- thermal ALD of Ru on Ru(0001) from [RuCl2(CO)3]2, then AlH3(N(CH3)3), doses: 10 Pa for 2 s then 100 Pa for 10 s, with 5 s purges: a mean-field microkinetic model on r²SCAN+rVV10//rev-vdW-DF2 (worse than guessing on published processes) (remark: this model missed its lab check; the model has no sink for the precursor's carbon, so any that stays limits growth; some by-products' volatility is assumed; saturation is unsure, as dense layers rebuild the surface; the cycles deposit an excess of the co-reactant's metal, off the film's composition, with solid Ru2Al3 favoured; the co-reactant alone keeps depositing its own metal; the outcome rests on a by-product's vapour pressure, which is very unsure; the cycles swing, perhaps falsely, and their mean is taken) net Ru GPC at 300 °C 0.76 atoms/nm²
- thermal ALD of RuSi on Ru/Si-terminated CsCl-type RuSi(110) from Ru(Me-amd)2(CO)2, then SiH3N(CH3)2, doses: 10 Pa for 2 s then 100 Pa for 10 s, with 5 s purges, Me-amd: N,N'-dimethylacetamidinate: a mean-field microkinetic model on rev-vdW-DF2 (worse than guessing on published processes) (remark: this model missed its lab check; growth from the precursor alone may be false; the model has no sink for the precursor's carbon, so any that stays limits growth; no growth of RuSi, with solid C favoured; that may be false, as this functional puts deposition too far uphill) net Ru GPC at 300 °C 0.054 atoms/nm², net Si GPC at 300 °C 0.081 atoms/nm²